Simulation summary

Crystal, System, Theory, Remark, Result
a-HfO2 with an OH site density of 6.7 sites/nm², "reaction [C3H4F3S]* + HfCl4 → Cl* + [C3H4F3S]HfCl3 at a full inhibitor layer of CF3C2H4SH (bound by CF3C2H4SH + OH* → C3H4SF3* + H2O; 3.3 per nm²), surface cell area 1.19 nm², p = 10 Pa", transition-state theory on optB88-vdW//r²SCAN+rVV10, "not checked against measurements; from a constrained structure, not a true saddle; in the adsorbed product the ligand only bridges to the surface; one patch of a glass that a learned potential made; the constraint may raise the top; the products lie above the transition state; the separated products may be too high; with estimated vibrations", "log10 of the site-normalised net rate (s⁻¹) at 150 °C, parallel reactions not considered 1.5; log10 of the site-normalised net rate (s⁻¹) at 250 °C, parallel reactions not considered 2.5; log10 of the site-normalised net rate (s⁻¹) at 350 °C, parallel reactions not considered 2.2"
amorphous SiO2 with 4.1 F per nm², "reaction MoOCl4 → MoOCl3* + Cl* (opening one of the surface's Si-O bonds), 1.45 nm² cell", r²SCAN+rVV10, one patch of a glass that a learned potential made; the slab has a lower form, dTS(Mo–O) of the bond formed in the reaction 2.00 angstrom; dTS(Cl–Si) of the bond formed in the reaction 2.12 angstrom; Mo–Cl separation at the saddle point for the bond that breaks 2.76 angstrom; O–Si separation at the saddle point for the bond that breaks 2.24 angstrom; lower bound on ν_imag of the transition state 70 cm⁻¹
bare Ru(0001), "bis(hexafluoroacetylacetonato)copper adsorbed on a full inhibitor layer of (dimethylamino)trimethylsilane (bound by SiMe3(NMe2) → SiC5H14N* + ½ H2; 1.9 per nm²), 1.57 nm² cell, gas at 10 Pa", transition-state theory on optB88-vdW//r²SCAN+rVV10, "not checked against measurements; the adsorbed precursor is ionized, so this holds only at about one per cell; with estimated vibrations", "log10 of the fractional coverage of physisorbed or chemisorbed intact molecules in equilibrium with the gas at 250 °C, not counting reactions -0.4"
clean W(110) surface, "reaction Hf(MeCp)2Me2 → C14H19Hf* + H* (by C-H scission; Hf(MeCp)2Me2 = dimethylbis(methylcyclopentadienyl)hafnium) at a full inhibitor layer of (dimethylamino)trimethylsilane (bound by SiMe3(NMe2) → SiC5H14N* + ½ H2; 2.0 per nm²), less one molecule per cell,, surface cell area 1.48 nm², p = 10 Pa", transition-state theory on rev-vdW-DF2//r²SCAN+rVV10, not checked against measurements; other bonds change too; with estimated vibrations, common logarithm of the rate coefficient for the reverse process (per second) at 250 °C 6.9; log10 of the probability of reaction per gas-surface collision at 250 °C 0.0